Simulation summary

Q: What does PBEsol on HSE06 geometries give for substitutional Ru on the Si site (RuSi) in 4H-SiC (space group P6_3mc) (4H polytype, charge +1, spin 1/2, on the hexagonal site of Si, about C1 symmetry, nucleus: Si with 4 C at 1.87 to 1.92 Å, 3.1 Å from the atom with the most spin) (remark: sensitive to the k-mesh)?
A: The N↑ − N↓ in the atom's Voronoi cell is 0.018 electrons.

Q: What does PBEsol on HSE06 geometries give for substitutional Mo on the In site paired with interstitial F (Mo(In)–F(i)) in bixbyite In2O3 (charge 0, spin 1, on the In site with 6 O at a mean 2.19 Å, about C1 symmetry, nucleus: F with 1 Mo at 2.07 Å, 2 In at 2.23 to 2.31 Å and 2 O at 2.33 to 2.37 Å, part of the defect, 2.07 Å from the atom with the most spin)?
A: The N↑ − N↓ in the atom's Voronoi cell is 0.030 electrons.

Q: What does DD-PBE0 on HSE06 geometries give for Ca on Hf's site next to Sn on Hf's site in monoclinic HfO2 (space group P21/c) (charge -1, spin 1/2, about C1 symmetry, nucleus: Hf with 7 O at 2.04 to 2.21 Å, 3.14 Å from the atom with the most spin) (remark: this charge is never the stable one)?
A: The N↑ − N↓ in the atom's Voronoi cell is -0.005 electrons.

Q: What does PBEsol on HSE06 geometries give for In on Sn's site next to In on Sn's site in rutile SnO2 (space group P42/mnm) (charge 0, spin 1, about Cs symmetry, nucleus: Sn with 6 O at 2.01 to 2.13 Å, 2.13 Å from the atom with the most spin) (remark: not a gapped ground state in this method)?
A: The N↑ − N↓ in the atom's Voronoi cell is -0.007 electrons.

Q: What does PBEsol on HSE06 geometries give for an In-on-P antisite defect (InP) in ZB InP (charge +3, spin 1/2, about Cs symmetry, nucleus: In with 4 P at 2.54 to 2.58 Å, 6.51 Å from the atom with the most spin, mean of 2 alike) (remark: this charge is never the stable one)?
A: The N↑ − N↓ in the atom's Voronoi cell is 0.005 electrons.

Task: estimate the r²SCAN on HSE06 geometries result for substitutional W on the Hf site paired with an O interstitial (W(Hf)–O(i)) in HfZrO4 (space group Pc) (polar orthorhombic phase, Hf and Zr in alternate (001) planes, charge +1, spin 1/2, about C1 symmetry, nucleus: W with 7 O at 1.91 to 2.10 Å, part of the defect, 1.95 Å from the atom with the most spin) (remark: this charge is never the stable one).
Answer: N↑ − N↓ in the atom's Voronoi cell -0.027 electrons

Task: estimate the DD-PBE0 on HSE06 geometries result for substitutional F on the O site paired with substitutional Hf on the Y site (FO–HfY) in bixbyite Y2O3 (charge -2, spin 1, on the Y site with 6 O at a mean 2.28 Å, about C1 symmetry, nucleus: Y with 6 O at 2.23 to 2.39 Å, 3.8 Å from the atom with the most spin).
Answer: N↑ − N↓ in the atom's Voronoi cell 0.140 electrons

Task: estimate the DD-PBE0 on HSE06 geometries result for substitutional Ga on the Mg site paired with substitutional Ti on the Mg site (GaMg–TiMg) in B1 MgO (charge -1, spin 1, about C2v symmetry, nucleus: Ti with 6 O at 2.16 to 2.28 Å, part of the defect and with the most spin).
Answer: N↑ − N↓ in the atom's Voronoi cell 1.701 electrons